Simulation summary

CdMnTe2 (P4/mmm) | DFT (LDA) (remark: not the ground state) | near-Fermi-level density of states (DOS, window half-width ≈ 0.2 eV): 0.313 states/eV per atom | average vF: 6.068 10⁵ m/s | spin polarization near EF: 36.83 % | maximum local spin moment: 4.642 μB | energy difference ΔE with respect to the Pmn21 phase: 58.43 meV atom⁻¹
NiTlCs₂F₆ (Fm3̄m, no. 225) | DFT-PBEsol | near-Fermi-level density of states (DOS, window half-width ≈ 0.2 eV): 0.218 states/eV per atom | spin polarization near EF: 99.95 % | maximum local spin moment: 0.966 μB
ReW (Cmmm, no. 65), +1% (100) biaxial strain | DFT-r2SCAN | near-Fermi-level density of states (DOS, window half-width ≈ 0.2 eV): 0.767 states/eV per atom | average vF: 7.217 10⁵ m/s | strain energy Es: 4.652 meV atom⁻¹ | half-trace of the in-plane stress tensor (compression negative): 4.767 GPa
Co₆WNb (P6̄m2, no. 187), spins antiparallel between neighbouring (0001) planes | DFT (LDA) | near-Fermi-level density of states (DOS, window half-width ≈ 0.2 eV): 1.039 states/eV per atom | maximum local spin moment: 0.001 μB